Relaxed structures from a DFT study of Pt on Ga's site in Ga3AlAs4 (P-43m)

They can include metastable forms and reference structures, such as a clean host or a free molecule. Learned potentials proposed many of the starting structures, and made any amorphous part.

A periodic cell (Al6As24Ga17Pt, charge +1), relaxed in r2SCAN:
48
Lattice="-5.6712 -5.6712 5.6712 -5.6712 5.6712 5.6712 -5.6712 0 -11.3425" pbc="T T T"
As -7.086 -1.367 -9.897
As -9.916 -1.419 -7.087
As -7.228 1.554 -7.029
As -9.967 4.288 -7.037
Ga -8.384 -2.801 -5.774
Al -5.652 0.087 -5.716
Al -11.36 -5.588 -5.627
Al -11.32 -0.057 -5.623
Ga -8.62 2.875 -5.575
As -9.773 -4.13 -4.317
As -7.048 -1.383 -4.307
As -12.745 -1.513 -4.158
As -9.965 1.402 -4.213
Ga -8.497 -0.029 -2.88
Pt -11.334 -3.034 -2.845
Ga -14.189 -0.025 -2.793
Ga -2.828 -0.013 -2.834
Ga -5.665 2.83 -2.829
Ga -11.34 2.86 -2.837
As -9.947 -1.514 -1.505
As -12.712 1.401 -1.462
As -4.249 -1.429 -1.423
As -7.114 1.404 -1.437
As -9.926 4.303 -1.441
Ga -8.482 -2.886 -0.009
Al -11.364 -0.056 -0.042
Al -5.685 -0.005 -0.019
Ga -8.514 2.851 -0.024
As -9.91 -4.245 1.426
As -12.765 -1.42 1.424
As -7.102 -1.413 1.4
As -9.914 1.383 1.368
As -4.301 1.417 1.421
As -7.086 4.239 1.425
Ga -5.668 -2.835 2.826
Ga -14.139 0.035 2.841
Ga -8.507 0 2.836
Ga -2.867 0.04 2.837
Ga -11.322 2.836 2.791
Ga -5.688 2.833 2.879
As -7.094 -4.237 4.248
As -9.912 -1.414 4.273
As -12.71 1.42 4.25
As -7.095 1.381 4.305
Ga -8.529 -2.883 5.681
Al -11.327 -0.004 5.691
Ga -8.495 2.853 5.694
As -9.897 1.407 7.106

A periodic cell (Al6As24Ga17Pt, charge +1, atomic moments summing to 1.3 μB), relaxed in r2SCAN:
48
Lattice="-5.6712 -5.6712 5.6712 -5.6712 5.6712 5.6712 -5.6712 0 -11.3425" pbc="T T T"
As -7.081 -1.394 -9.916
As -9.893 -1.404 -7.098
As -7.127 1.505 -7.062
Ga -8.437 -2.809 -5.727
Al -11.326 -0.036 -5.666
Al -5.635 0.049 -5.684
Ga -8.573 2.864 -5.617
As -9.889 -4.165 -4.274
As -7.056 -1.404 -4.283
As -9.95 1.387 -4.23
Ga -8.5 -0.037 -2.862
Pt -11.342 -2.83 -2.831
Ga -14.181 -0.037 -2.812
Ga -2.832 -0.022 -2.837
Ga -11.34 2.849 -2.836
Ga -5.696 2.832 -2.839
As -9.891 -1.501 -1.386
As -4.247 -1.424 -1.411
As -12.733 1.391 -1.442
As -7.108 1.396 -1.427
As -9.927 4.277 -1.425
Al -11.357 -0.032 -0.003
Al -5.679 -0.009 -0.007
Ga -8.506 2.841 -0.018
Ga -8.445 -2.875 0.057
As -9.914 -4.246 1.441
As -12.789 -1.403 1.429
As -7.069 -1.411 1.438
As -9.913 1.401 1.389
As -4.281 1.424 1.409
As -7.087 4.244 1.413
Ga -5.641 -2.839 2.834
Ga -8.505 0.003 2.835
Ga -2.828 0.043 2.809
Ga -11.318 2.831 2.821
Ga -14.178 0.044 2.863
Ga -5.69 2.831 2.852
As -7.093 -4.244 4.23
As -9.941 -1.411 4.232
As -12.727 1.425 4.263
As -7.094 1.4 4.282
As -4.286 4.269 4.284
Ga -8.563 -2.877 5.612
Al -5.703 -5.621 5.683
Al -11.331 -0.009 5.679
Ga -8.501 2.841 5.686
As -7.125 -1.504 7.064
As -9.9 1.398 7.096

A periodic cell (Al6As24Ga17Pt, charge +3), relaxed in r2SCAN:
48
Lattice="-5.6712 -5.6712 5.6712 -5.6712 5.6712 5.6712 -5.6712 0 -11.3425" pbc="T T T"
As -7.103 1.449 -7.099
As -9.948 4.276 -7.052
Ga -8.477 -2.766 -5.696
Al -11.294 0.013 -5.679
Al -5.599 0.013 -5.664
Ga -8.535 2.901 -5.629
As -7.069 -1.401 -4.262
As -9.926 -4.206 -4.208
As -12.759 -1.453 -4.219
As -9.928 1.423 -4.245
Ga -8.463 0.035 -2.892
Pt -11.348 -2.823 -2.814
Ga -14.212 0.023 -2.763
Ga -2.832 -0.025 -2.827
Ga -5.668 2.826 -2.808
Ga -11.342 2.854 -2.824
As -9.921 -1.449 -1.433
As -4.25 -1.424 -1.413
As -12.762 1.427 -1.404
As -7.098 1.408 -1.403
As -9.915 4.242 -1.399
Ga -8.464 -2.906 0.039
Al -11.392 0.015 0.024
Al -5.676 -0.02 -0.008
Al -0.078 0.015 0.017
Ga -8.49 2.823 0.024
As -9.917 -4.247 1.449
As -12.761 -1.407 1.446
As -7.095 -1.414 1.415
As -9.9 1.389 1.413
As -4.287 1.421 1.425
As -7.084 4.246 1.434
Ga -5.664 -2.847 2.818
Ga -8.501 -0.022 2.845
Ga -2.847 -0.007 2.77
Ga -11.316 2.825 2.823
Ga -14.163 -0.008 2.918
Ga -5.691 2.829 2.865
As -7.09 -4.242 4.24
As -4.254 -1.408 4.246
As -9.918 -1.413 4.269
As -12.722 1.42 4.262
As -7.1 1.392 4.274
Ga -8.545 -2.903 5.644
Al -11.336 -0.02 5.697
Ga -8.519 2.818 5.661
As -9.908 1.403 7.09
As -7.1 4.236 7.093

A periodic cell (Al6As24Ga17Pt, charge -1), relaxed in r2SCAN:
48
Lattice="-5.6712 -5.6712 5.6712 -5.6712 5.6712 5.6712 -5.6712 0 -11.3425" pbc="T T T"
As -7.06 -1.358 -9.905
Ga -8.476 0.099 -8.482
As -9.851 -1.412 -7.097
As -9.95 4.262 -7.06
As -7.131 1.577 -7.039
Ga -8.386 -2.868 -5.761
Al -11.317 -5.584 -5.653
Al -5.676 0.087 -5.705
Al -11.354 -0.105 -5.65
Ga -8.609 2.804 -5.601
As -9.86 -4.093 -4.317
As -7.037 -1.417 -4.302
As -9.968 1.333 -4.206
Ga -14.132 -0.118 -2.877
Ga -5.721 2.827 -2.877
Pt -11.331 -2.839 -2.843
Ga -8.523 -0.123 -2.82
Ga -2.823 -0.031 -2.846
Ga -11.329 2.834 -2.846
As -12.691 1.338 -1.484
As -9.933 4.311 -1.451
As -9.857 -1.595 -1.355
As -4.236 -1.433 -1.408
As -7.113 1.385 -1.445
Al -11.313 -0.105 -0.038
Al -5.675 -0.003 -0.005
Ga -8.52 2.848 -0.049
Ga -8.409 -2.853 0.087
As -9.902 -4.257 1.434
As -12.817 -1.41 1.41
As -9.917 1.393 1.37
As -4.271 1.425 1.395
As -7.082 4.236 1.392
As -7.024 -1.415 1.469
Ga -8.497 0.011 2.827
Ga -14.19 0.098 2.799
Ga -11.313 2.826 2.812
Ga -5.677 2.832 2.847
Ga -5.605 -2.848 2.858
As -7.092 -4.257 4.224
As -9.971 -1.415 4.186
As -12.723 1.424 4.263
As -7.076 1.396 4.285
Ga -8.588 -2.852 5.569
Al -11.319 -0.003 5.66
Ga -8.474 2.851 5.704
As -7.135 -1.598 7.01
As -9.88 1.386 7.099

A periodic cell (Al6As24Ga17Pt, charge -1, atomic moments summing to 1.3 μB), relaxed in r2SCAN:
48
Lattice="-5.6712 -5.6712 5.6712 -5.6712 5.6712 5.6712 -5.6712 0 -11.3425" pbc="T T T"
As -7.079 -1.379 -9.91
Ga -8.511 0.026 -8.47
As -9.925 -1.423 -7.079
As -9.932 4.259 -7.078
As -7.169 1.464 -7.024
Al -11.316 -5.634 -5.66
Ga -8.446 -2.848 -5.72
Al -5.694 0.039 -5.682
Al -11.348 -0.031 -5.637
Ga -8.562 2.823 -5.625
As -9.835 -4.214 -4.322
As -7.079 -1.412 -4.264
As -12.714 -1.474 -4.201
As -9.95 1.405 -4.219
Ga -14.157 -0.033 -2.851
Pt -11.336 -3.016 -2.842
Ga -5.674 -2.831 -2.841
Ga -8.525 -0.036 -2.822
Ga -2.832 0.007 -2.835
Ga -11.34 2.845 -2.836
As -9.971 -1.475 -1.467
As -12.728 1.406 -1.453
As -4.251 -1.414 -1.413
As -7.095 1.421 -1.43
As -9.932 4.292 -1.43
Ga -8.518 -2.818 -0.024
Al -11.335 -0.031 -0.03
Al -5.676 0.013 -0.001
Ga -8.517 2.853 -0.019
As -9.915 -4.249 1.411
As -12.756 -1.425 1.412
As -7.092 -1.409 1.414
As -9.929 1.416 1.402
As -4.255 1.418 1.415
As -7.087 4.256 1.416
Ga -11.333 -2.832 2.827
Ga -5.675 -2.83 2.844
Ga -14.169 0.024 2.801
Ga -8.505 0.015 2.836
Ga -5.663 2.838 2.84
As -7.093 -4.247 4.261
As -9.92 -1.409 4.26
As -12.753 1.419 4.256
As -7.081 1.416 4.271
Ga -8.491 -2.817 5.694
Al -11.336 0.013 5.675
Ga -8.493 2.854 5.69
As -9.915 1.423 7.102

A periodic cell (Al6As24Ga17Pt, charge -3), relaxed in r2SCAN:
48
Lattice="-5.6712 -5.6712 5.6712 -5.6712 5.6712 5.6712 -5.6712 0 -11.3425" pbc="T T T"
Ga -8.479 -0.013 -8.425
As -9.925 -1.453 -7.05
As -7.034 1.417 -7.124
Al -5.728 -0.018 -5.684
Ga -8.471 2.742 -5.726
Ga -8.519 -2.931 -5.637
As -9.917 1.393 -4.255
As -4.244 1.394 -4.282
As -9.951 -4.261 -4.239
As -12.719 -1.445 -4.247
As -7.106 -1.445 -4.237
As -12.74 4.259 -4.248
Pt -11.328 -2.845 -2.854
Ga -5.692 -2.84 -2.82
Ga -8.529 -0.031 -2.782
Ga -2.824 0.007 -2.843
Ga -11.33 2.795 -2.846
As -7.115 -4.267 -1.425
As -9.947 -1.448 -1.443
As -4.253 -1.411 -1.415
As -12.741 1.393 -1.437
As -7.056 1.438 -1.425
As -9.926 4.259 -1.437
Ga -8.528 -2.782 -0.03
Al -16.939 -0.02 -0.003
Al -11.291 -0.025 -0.035
Al -5.657 0.02 0.015
Ga -8.507 2.848 -0.021
As -12.739 -1.454 1.365
As -7.07 -1.411 1.434
As -9.929 1.439 1.423
As -4.202 1.402 1.411
As -7.07 4.259 1.401
Ga -14.183 -0.013 2.742
Ga -11.326 -2.834 2.792
Ga -8.496 0.027 2.829
Ga -5.632 2.826 2.801
Ga -5.67 -2.828 2.863
As -9.927 -1.411 4.221
As -7.064 1.44 4.235
As -7.076 -4.273 4.267
Al -11.338 0.019 5.644
Ga -8.466 -2.78 5.682
Al -5.7 -0.025 5.692
Ga -8.487 2.848 5.677
As -9.939 1.44 7.082
Ga -8.465 -0.03 8.436
As -9.89 -1.446 9.89

A periodic cell (Al6As24Ga17Pt, charge -2, atomic moments summing to 0.6 μB), relaxed in r2SCAN:
48
Lattice="-5.6712 -5.6712 5.6712 -5.6712 5.6712 5.6712 -5.6712 0 -11.3425" pbc="T T T"
As -7.058 -1.388 -9.912
Ga -8.466 0.042 -8.455
As -9.876 -1.429 -7.072
As -7.08 1.49 -7.074
As -9.916 4.244 -7.085
Al -11.288 -5.636 -5.66
Ga -8.442 -2.901 -5.696
Al -5.694 0.035 -5.69
Ga -8.536 2.768 -5.66
Al -11.354 -0.063 -5.647
As -9.896 -4.183 -4.28
As -7.066 -1.426 -4.265
As -9.938 1.363 -4.221
Pt -11.321 -2.837 -2.841
Ga -8.519 -0.076 -2.79
Ga -2.814 -0.005 -2.841
Ga -11.321 2.82 -2.84
As -12.71 1.367 -1.463
As -9.891 -1.51 -1.383
As -4.238 -1.411 -1.406
As -7.077 1.419 -1.433
As -9.918 4.289 -1.44
Ga -8.462 -2.812 0.039
Al -11.297 -0.058 -0.03
Al -5.661 0.015 0.01
Ga -8.507 2.851 -0.028
As -9.904 -4.262 1.418
As -12.774 -1.432 1.39
As -9.92 1.423 1.404
As -4.229 1.416 1.408
As -7.068 4.252 1.401
As -7.041 -1.407 1.457
Ga -11.35 -2.829 2.798
Ga -14.176 0.047 2.774
Ga -8.49 0.025 2.833
Ga -11.33 2.841 2.838
Ga -5.647 2.833 2.828
Ga -5.632 -2.83 2.865
As -7.077 -4.259 4.25
As -9.941 -1.407 4.209
As -12.747 1.423 4.259
As -7.062 1.423 4.265
Ga -8.522 -2.813 5.628
Al -11.322 0.013 5.656
Ga -8.479 2.851 5.692
As -7.089 -1.514 7.051
As -9.906 1.417 7.097
Ga -8.462 -0.075 8.453

A periodic cell (Al6As24Ga17Pt, atomic moments summing to 0.7 μB), relaxed in r2SCAN:
48
Lattice="-5.6712 -5.6712 5.6712 -5.6712 5.6712 5.6712 -5.6712 0 -11.3425" pbc="T T T"
As -7.067 -1.352 -9.897
Ga -8.497 0.087 -8.488
As -9.882 -1.401 -7.098
As -7.188 1.563 -6.989
As -9.95 4.278 -7.048
Ga -8.377 -2.813 -5.777
Al -11.334 -5.586 -5.65
Al -5.663 0.09 -5.684
Al -11.328 -0.062 -5.637
Ga -8.616 2.86 -5.561
As -9.804 -4.116 -4.351
As -7.048 -1.393 -4.286
As -12.737 -1.547 -4.233
As -9.968 1.383 -4.198
Pt -11.328 -3.016 -2.835
Ga -14.146 -0.07 -2.832
Ga -8.526 -0.07 -2.836
Ga -2.823 -0.007 -2.831
Ga -5.692 2.838 -2.834
Ga -11.334 2.86 -2.831
As -12.7 1.38 -1.468
As -9.934 -1.544 -1.424
As -4.24 -1.418 -1.407
As -7.119 1.4 -1.431
As -9.93 4.321 -1.435
Ga -8.461 -2.852 0.035
Al -11.34 -0.06 -0.023
Al -5.678 0.007 -0.004
Ga -8.517 2.86 -0.027
As -9.905 -4.237 1.443
As -12.787 -1.398 1.438
As -7.068 -1.406 1.434
As -9.916 1.401 1.383
As -4.277 1.433 1.412
As -7.084 4.249 1.416
Ga -5.636 -2.833 2.839
Ga -8.499 0.014 2.84
Ga -14.169 0.087 2.828
Ga -11.319 2.841 2.819
Ga -5.677 2.84 2.863
As -7.088 -4.234 4.24
As -9.932 -1.407 4.246
As -12.719 1.433 4.269
As -7.079 1.4 4.298
Ga -8.536 -2.85 5.645
Al -11.32 0.006 5.685
Ga -8.48 2.861 5.703
As -9.879 1.403 7.109

A periodic cell (Al6As24Ga17Pt, atomic moments summing to 1.9 μB), relaxed in r2SCAN:
48
Lattice="-5.6712 -5.6712 5.6712 -5.6712 5.6712 5.6712 -5.6712 0 -11.3425" pbc="T T T"
As -9.928 -1.424 -7.082
As -7.094 1.409 -7.085
Ga -8.501 -2.836 -5.671
Al -11.334 0 -5.669
Al -5.658 -0.003 -5.673
Ga -8.51 2.833 -5.672
As -9.923 -4.253 -4.25
As -12.759 -1.42 -4.25
As -7.085 -1.417 -4.255
As -9.926 1.416 -4.25
Pt -11.344 -2.84 -2.829
Ga -14.179 0.004 -2.83
Ga -8.498 0.005 -2.843
Ga -2.833 -0.001 -2.836
Ga -11.34 2.837 -2.835
As -15.595 -1.414 -1.413
As -9.92 -1.418 -1.421
As -4.253 -1.416 -1.417
As -12.755 1.418 -1.419
As -7.08 1.421 -1.421
As -9.917 4.254 -1.419
Ga -8.498 -2.836 -0.001
Al -11.348 0 -0.002
Al -5.671 0 0
Al -0.011 -0.001 0.004
Ga -8.5 2.836 -0.003
As -9.917 -4.254 1.414
As -12.756 -1.423 1.413
As -7.088 -1.411 1.421
As -1.421 -1.419 1.42
As -9.922 1.419 1.414
As -4.254 1.415 1.415
As -7.085 4.254 1.418
Ga -11.332 -2.835 2.829
Ga -5.675 -2.837 2.839
Ga -14.172 -0.001 2.834
Ga -8.505 0.007 2.835
Ga -2.838 -0.004 2.837
Ga -11.341 2.835 2.836
Ga -5.666 2.837 2.834
As -7.091 -4.254 4.256
As -9.923 -1.41 4.251
As -12.753 1.415 4.256
As -7.085 1.419 4.255
Ga -8.509 -2.835 5.67
Al -11.34 0 5.673
Ga -8.508 2.836 5.671
As -9.927 1.421 7.09

A periodic cell (Al6As24Ga17Pt, charge +2, atomic moments summing to 0.6 μB), relaxed in r2SCAN:
48
Lattice="-5.6712 -5.6712 5.6712 -5.6712 5.6712 5.6712 -5.6712 0 -11.3425" pbc="T T T"
As -7.091 -1.399 -9.912
As -7.162 1.493 -7.071
As -9.956 4.277 -7.05
Ga -8.438 -2.79 -5.732
Al -11.307 -0.017 -5.658
Al -5.621 0.045 -5.694
Ga -8.57 2.883 -5.613
As -9.851 -4.18 -4.265
As -7.058 -1.396 -4.291
As -12.762 -1.47 -4.199
As -9.943 1.413 -4.235
Ga -8.478 0 -2.894
Pt -11.341 -2.902 -2.837
Ga -14.205 0.002 -2.779
Ga -2.831 -0.02 -2.836
Ga -5.665 2.828 -2.821
Ga -11.34 2.856 -2.835
As -9.929 -1.47 -1.465
As -4.251 -1.426 -1.422
As -12.738 1.414 -1.435
As -7.107 1.406 -1.428
As -9.919 4.272 -1.428
Ga -8.472 -2.899 0.01
Al -11.376 -0.016 -0.009
Al -5.682 -0.012 -0.019
Ga -8.5 2.841 -0.008
As -9.914 -4.246 1.433
As -12.76 -1.416 1.429
As -7.101 -1.413 1.403
As -9.906 1.392 1.386
As -4.295 1.417 1.417
As -7.084 4.243 1.425
Ga -5.667 -2.84 2.817
Ga -8.505 -0.008 2.834
Ga -2.86 0.013 2.798
Ga -11.319 2.831 2.805
Ga -14.145 0.01 2.875
Ga -5.69 2.831 2.865
As -7.091 -4.241 4.238
As -4.25 -1.415 4.25
As -9.912 -1.412 4.266
As -12.714 1.418 4.253
As -7.098 1.39 4.285
Al -5.719 -5.628 5.693
Ga -8.537 -2.896 5.657
Al -11.329 -0.012 5.691
Ga -8.506 2.841 5.675
As -9.902 1.408 7.094

A periodic cell (Al6As24Ga17Pt, charge +1), relaxed in r2SCAN with forces of up to 0.11 eV/Å left:
48
Lattice="-5.6712 -5.6712 5.6712 -5.6712 5.6712 5.6712 -5.6712 0 -11.3425" pbc="T T T"
As -7.239 1.489 -7.153
Al -5.645 0.07 -5.794
Ga -8.427 -2.826 -5.725
Ga -8.619 2.842 -5.665
Al -11.37 -0.094 -5.62
As -7.029 -1.383 -4.345
As -9.974 1.379 -4.254
As -9.813 -4.184 -4.232
Pt -11.355 -2.899 -2.855
Ga -8.455 -0.003 -2.926
Ga -2.856 -0.027 -2.864
Ga -11.364 2.834 -2.858
Ga -5.667 2.813 -2.883
As -9.843 -1.514 -1.544
As -12.752 1.38 -1.462
As -7.097 1.407 -1.471
As -9.917 4.259 -1.475
As -4.266 -1.443 -1.449
Al -11.348 -0.089 -0.102
Ga -8.445 -2.909 -0.04
Al -5.71 -0.028 -0.044
Ga -8.515 2.821 -0.045
As -9.92 1.354 1.338
As -9.917 -4.258 1.366
As -12.765 -1.456 1.353
As -7.108 -1.439 1.386
As -1.462 -1.414 1.425
As -4.348 1.386 1.412
As -7.109 4.228 1.403
Ga -5.711 -2.859 2.832
Ga -14.109 -0.024 2.821
Ga -8.524 -0.034 2.808
Ga -2.931 -0.023 2.805
Ga -11.317 2.818 2.757
Ga -5.728 2.819 2.866
As -9.939 -1.441 4.232
As -12.693 1.388 4.214
As -7.139 -4.256 4.25
As -4.28 -1.457 4.266
As -7.12 1.35 4.281
As -4.346 4.288 4.3
Al -5.74 -5.599 5.74
Ga -8.6 -2.903 5.664
Al -11.336 -0.032 5.666
Ga -8.528 2.818 5.658
As -9.949 1.41 7.088
As -7.202 -1.517 7.169
Ga -8.594 -0.006 8.543

A periodic cell (Al12As48Ga35Pt, charge +1), relaxed in r2SCAN:
96
Lattice="5.6712 11.3425 5.6712 5.6712 5.6712 -11.3425 -5.6712 11.3425 -5.6712" pbc="T T T"
As 1.377 18.519 -15.508
Ga -0.001 14.2 -14.171
Ga 2.841 17.063 -14.151
Ga 2.832 22.649 -14.17
As 1.428 15.616 -12.757
As 4.247 24.093 -12.747
Al 0.036 17.056 -11.351
Al 5.631 5.731 -11.307
Al 5.645 11.329 -11.346
Ga 2.84 14.188 -11.34
Ga 2.925 19.823 -11.261
As 4.148 9.859 -10.016
As 7.076 12.724 -9.915
As 1.393 12.779 -9.93
As -1.433 15.642 -9.946
As 4.265 15.594 -9.917
As 1.443 18.428 -9.9
As 4.283 21.294 -9.894
As 7.081 24.131 -9.929
Ga 2.847 5.734 -8.539
Pt 5.637 8.678 -8.539
Ga 2.811 11.348 -8.532
Ga -2.855 11.366 -8.505
Ga -0.025 14.223 -8.509
Ga 5.677 14.164 -8.505
Ga 2.848 17.004 -8.489
Ga 0.01 19.843 -8.498
Ga 5.666 19.85 -8.513
Ga 2.832 22.696 -8.504
As 4.323 7.171 -7.129
As 1.395 9.944 -7.109
As 4.267 12.724 -7.105
As -1.445 12.78 -7.078
As 1.424 15.591 -7.078
As 7.086 15.599 -7.094
As 4.258 18.438 -7.084
As 9.906 18.454 -7.099
As 1.416 21.277 -7.09
As 7.033 21.312 -7.139
As 4.242 24.131 -7.09
As 7.161 9.772 -7.034
Ga 8.405 19.862 -5.773
Ga 2.827 2.861 -5.679
Ga -2.845 8.532 -5.666
Ga 2.835 8.566 -5.69
Al 5.678 11.286 -5.697
Al -0.008 11.368 -5.668
Ga -2.846 14.238 -5.657
Ga 2.843 14.152 -5.681
Ga 8.501 14.181 -5.676
Al 0.018 17.021 -5.659
Al 5.66 17.005 -5.68
Ga 2.832 19.858 -5.672
Al 5.644 22.704 -5.676
As 1.426 7.099 -4.282
As -1.426 9.958 -4.256
As 7.087 12.742 -4.283
As 4.244 15.597 -4.265
As 9.914 15.613 -4.252
As 7.063 18.453 -4.28
As 4.235 21.288 -4.252
As 4.262 9.925 -4.24
As 1.426 12.756 -4.25
As -1.392 15.599 -4.239
As 1.418 18.453 -4.24
Ga 5.672 14.18 -2.863
Ga -2.84 5.695 -2.846
Ga 2.837 5.699 -2.834
Ga 0.01 8.532 -2.844
Ga 2.85 11.351 -2.824
Ga 0.021 14.171 -2.816
Ga 2.834 17.021 -2.834
Ga -0.009 19.866 -2.818
Ga 5.647 19.856 -2.846
As 1.402 4.27 -1.428
As -1.41 7.097 -1.422
As 4.266 7.084 -1.403
As 1.442 9.915 -1.41
As -1.372 12.749 -1.387
As 4.271 12.775 -1.412
As 1.427 15.606 -1.413
As 7.097 15.63 -1.442
As 4.242 18.451 -1.417
As 1.4 21.316 -1.387
Ga 2.84 8.481 0.019
Al 0.034 11.322 0.016
Al 5.674 11.345 0.001
Ga 2.846 14.187 0.005
Al 0.013 17.017 0.007
Al 5.666 17.027 -0.017
As 4.253 9.928 1.418
As 1.426 12.768 1.418
As 7.078 12.781 1.409
As 4.256 15.62 1.414
Ga 2.834 11.341 2.831
Ga 5.662 14.189 2.828

A periodic cell (Al12As48Ga35Pt, atomic moments summing to 0.6 μB), relaxed in r2SCAN:
96
Lattice="5.6712 11.3425 5.6712 5.6712 5.6712 -11.3425 -5.6712 11.3425 -5.6712" pbc="T T T"
As 1.356 18.463 -15.563
Ga 0.004 14.191 -14.179
As 1.426 15.61 -12.767
As 4.261 18.42 -12.743
As 4.224 24.071 -12.75
Al 5.64 11.316 -11.352
Ga 2.838 14.179 -11.351
Al 0.043 17.033 -11.333
Al 5.673 16.999 -11.334
Ga 2.886 19.828 -11.274
Al 5.671 22.68 -11.334
As 4.178 9.878 -9.988
As 7.063 12.718 -9.919
As 1.401 12.775 -9.936
As -1.418 15.619 -9.933
As 4.254 15.588 -9.915
As 1.441 18.419 -9.884
As 4.274 21.277 -9.897
Ga 2.897 5.74 -8.522
Pt 5.641 8.629 -8.523
Ga 2.839 11.337 -8.544
Ga 8.451 11.271 -8.483
Ga -0.013 14.183 -8.504
Ga 5.67 14.156 -8.5
Ga 2.847 16.992 -8.47
Ga 0.002 19.841 -8.493
Ga 5.669 19.845 -8.506
Ga 2.843 22.692 -8.498
As 4.35 7.167 -7.081
As 1.425 9.935 -7.106
As 4.268 12.724 -7.09
As -1.437 12.752 -7.087
As 1.415 15.578 -7.07
As 7.088 15.593 -7.091
As 4.265 18.432 -7.072
As 1.419 21.272 -7.087
As 7.059 21.29 -7.131
As 4.257 24.12 -7.086
As 7.087 9.806 -6.987
Ga 8.465 19.861 -5.753
Ga 2.84 2.85 -5.675
Al 0.008 5.684 -5.678
Ga -2.831 8.524 -5.678
Ga 2.857 8.543 -5.675
Al 0.006 11.344 -5.681
Al 5.681 11.315 -5.652
Ga 2.846 14.148 -5.672
Ga -2.864 14.173 -5.667
Ga 8.504 14.177 -5.663
Al -0.012 16.991 -5.658
Al 5.682 17.007 -5.664
Ga 2.831 19.845 -5.666
Al 5.668 22.69 -5.68
As 1.432 7.096 -4.266
As -1.417 9.948 -4.262
As 4.251 15.597 -4.261
As 9.936 15.611 -4.265
As 1.408 18.418 -4.258
As 7.099 18.451 -4.272
As 4.256 21.272 -4.261
As 4.252 9.938 -4.221
As 1.415 12.753 -4.248
As 7.088 12.764 -4.247
As -1.437 15.578 -4.24
Ga -2.853 11.381 -2.852
Ga 2.838 5.678 -2.833
Ga 0.005 8.526 -2.849
Ga 2.84 11.359 -2.809
Ga -0.003 14.166 -2.821
Ga 5.688 14.204 -2.835
Ga 2.837 17.011 -2.833
Ga -0.02 19.82 -2.838
Ga 5.674 19.848 -2.84
Ga 2.825 22.677 -2.847
As 1.405 4.256 -1.426
As -1.409 7.09 -1.432
As 4.254 7.08 -1.402
As 1.423 9.92 -1.408
As 4.274 12.782 -1.403
As 1.415 15.601 -1.416
As 7.123 15.642 -1.426
As 4.253 18.437 -1.419
As 1.399 21.264 -1.429
Al -0.001 0.02 -0.01
Ga 2.821 8.478 0.016
Al 5.67 11.333 0.003
Ga 2.838 14.187 0.007
As 4.246 9.911 1.414
As 1.412 12.764 1.41
As 7.084 12.766 1.402
As 4.259 15.614 1.411
As 1.414 18.453 1.398
Ga 2.828 11.333 2.822
Ga 5.667 14.176 2.823
Ga 2.828 17.03 2.82
As 4.245 12.757 4.231

A periodic cell (Al12As48Ga35Pt, charge +1), relaxed in r2SCAN:
96
Lattice="5.6712 11.3425 5.6712 5.6712 5.6712 -11.3425 -5.6712 11.3425 -5.6712" pbc="T T T"
As 1.431 18.491 -15.545
Ga -0.004 14.196 -14.182
Ga 2.849 17.024 -14.161
As 1.413 15.614 -12.765
As 4.239 24.099 -12.755
Al 5.647 5.724 -11.324
Al -0.016 11.365 -11.347
Ga 2.835 14.199 -11.34
Al 0.022 17.039 -11.342
Ga 2.87 19.809 -11.317
As 4.204 9.938 -9.945
As 7.08 12.745 -9.921
As 1.401 12.784 -9.937
As -1.419 15.623 -9.937
As 4.263 15.595 -9.917
As 1.428 18.426 -9.902
As 4.256 21.283 -9.924
Pt 5.632 8.566 -8.554
Ga 2.842 5.708 -8.525
Ga -0.013 8.523 -8.51
Ga -2.846 11.362 -8.513
Ga 2.802 11.364 -8.503
Ga -0.004 14.205 -8.501
Ga 5.677 14.17 -8.501
Ga 2.848 17.003 -8.487
Ga 5.666 19.841 -8.512
Ga 0.005 19.853 -8.495
Ga 2.829 22.692 -8.503
As 4.287 7.151 -7.1
As 7.1 9.831 -7.098
As 1.4 9.94 -7.088
As 4.253 12.749 -7.094
As -1.425 12.771 -7.091
As 1.421 15.596 -7.073
As 7.087 15.602 -7.085
As 4.255 18.436 -7.078
As 9.915 18.456 -7.096
As 1.416 21.276 -7.081
As 7.064 21.3 -7.112
As 4.244 24.123 -7.096
Ga 2.834 2.859 -5.677
Al -0.004 5.695 -5.684
Ga -2.849 8.531 -5.68
Ga 2.829 8.546 -5.667
Al 5.656 11.313 -5.691
Al -0.002 11.366 -5.666
Ga -2.828 14.22 -5.677
Ga 2.844 14.173 -5.663
Ga 8.504 14.186 -5.671
Al 0.013 17.027 -5.662
Al 5.669 17.014 -5.669
Ga 2.835 19.86 -5.667
Ga 8.464 19.859 -5.706
As 1.417 7.105 -4.265
As -1.421 9.941 -4.268
As 7.088 12.745 -4.275
As -1.398 15.599 -4.25
As 4.256 15.602 -4.253
As 9.925 15.62 -4.255
As 7.076 18.449 -4.257
As 4.248 21.287 -4.256
As 4.259 9.927 -4.243
As 1.426 12.757 -4.246
As 1.418 18.447 -4.241
Ga -2.838 5.695 -2.853
Ga -2.841 16.992 -2.85
Ga -0.004 2.855 -2.848
Ga 2.833 5.692 -2.841
Ga -0.001 8.533 -2.837
Ga 2.845 11.351 -2.821
Ga 0.017 14.181 -2.829
Ga 5.675 14.182 -2.848
Ga 2.837 17.023 -2.834
Ga -0.013 19.864 -2.828
As 1.41 4.27 -1.423
As -1.427 7.108 -1.427
As 4.259 7.084 -1.413
As 1.426 9.922 -1.41
As -1.391 12.751 -1.411
As 4.263 12.773 -1.411
As 1.421 15.607 -1.413
As 7.094 15.622 -1.424
As 4.245 18.451 -1.419
As 1.402 21.308 -1.4
Al -0.009 5.68 -0.01
Ga 2.84 8.495 0.006
Al 0.017 11.334 0.011
Al 5.671 11.351 0.002
Ga 2.839 14.191 0.001
Al 0.001 17.023 -0.005
As 4.252 9.93 1.416
As 1.423 12.765 1.418
As 7.084 12.778 1.41
As 4.256 15.618 1.408
As 1.407 18.452 1.407
Ga 2.834 11.342 2.833
